We ran HSE06 ΔSCF on r2SCAN+rVV10 geometries on a C atom (in C9H23HfN3; bonded to 3 H and N; C-N 1.45 Å; one of 2 alike) of the adsorbed product of the step O-Hf(NEtMe)3* + H → O-Hf(NEtMe)2(NMeCHMe)* + H2 (earlier: Hf(NEtMe)4 binds at O-H and loses NEtMe as HNEtMe) on α-cristobalite SiO2(101) with 4.9 single silanols per nm² (coverage 0.61 per nm²) (remark: not checked against measurements; the product may have lower forms) and found that its carbon 1s core-electron binding-energy shift relative to C bonded to 3 H and N in gaseous Hf(NEtMe)4, averaged over 4 such atoms is -0.20 eV. When a C atom (in C7H11HfN; bonded to H, 2 C and Hf; one of 5 alike) of the adsorbed product of the step O-H* + O-Hf(C5H5)(NMe2)2* → (O)2Hf(C5H5)(NMe2)* + HNMe2 (earlier: HfCp(NMe2)3 binds at O-H and loses NMe2 as HNMe2) on amorphous HfO2 with 6.7 OH groups/nm² (surface coverage 0.84 nm⁻²) is calculated with r2SCAN ΔSCF on r2SCAN+rVV10 geometries (remark: not checked against measurements; one small patch, and a learned potential made the glass; the product may have lower forms), the shift in carbon 1s binding energy from that of carbon bonded to H, 2 C and Hf in gaseous cyclopentadienyltris(dimethylamido)hafnium is -0.76 eV, the initial-state part of the C 1s shift (relative to C bonded to H, 2 C and Hf in gaseous HfCp(NMe2)3) is 0.03 eV and the screening (final-state) part of the C 1s binding-energy shift vs. C bonded to H, 2 C and Hf in gas-phase cyclopentadienyltris(dimethylamido)hafnium is -0.79 eV.